{"formula": "ZnCdC₂O₆", "sg": "R3̄", "xc": "DFT-PBEsol", "mean electron effective mass [m_e]": 0.71}
{"formula": "GaAlNAs", "sg": "P3m1", "xc": "DFT-r2SCAN", "density of states within about 0.4 eV of the Fermi level [states/eV per atom]": 0.110}